DFT results

## rhombohedral ScTlSe2 (R-3m), (11-20) surface, 3.9 Å thin film
PBE results
CBM depth below vacuum: 3.33 eV

## monoclinic HfTaS2Te2 (P2/m), atomically thin sheet, 1 monolayer
LDA results
density of states N(E) averaged over approximately EF ± 0.2 eV: 0.544 states/eV per atom

## In6Al, (100) thin film, around 12 Å in thickness
PBE results
density of states N(E) averaged over approximately EF ± 0.2 eV: 0.501 states/eV per atom

## hexagonal NbPb2 (P6222)
r²SCAN results
cell length a: 5.618 Å
c-axis length: 7.624 Å

## cubic PdSe2, (010) surface, 9.4 Å thin film
PBE results
specific surface energy: 0.21 J/m²

## monoclinic YSc4AlN6 (C2/m)
r²SCAN results
mass per unit volume: 4.549 g cm⁻³
mean nearest-neighbor separation: 2.211 Å
cell length a: 16.58 Å
cell parameter along the b axis: 3.191 Å
c-axis length: 5.548 Å
conventional unit-cell parameter β: 109.2 degrees

## InAl5 (C2/m), neutral Al vacancy (site 1 of 3), 36-atom cell, In-rich
revTPSS results
remark: doubtful: it includes the strain energy of another functional's geometry
energy of formation: 0.78 eV

## orthorhombic Hf6ZrMoN4 (Imm2)
SevenNet-0 (machine-learned potential) results
average volume per atom: 15.2 Å^3/atom